Simulation summary

PET-MAD-S 1.6 (machine-learned potential) run on ordered In0.5Al0.5N (No. 156), +2.4% shear strain between [1-100] and [0001] finished: total energy per atom referenced to zero strain = 1.418 meV per atom, σ_shear = 1.523 GPa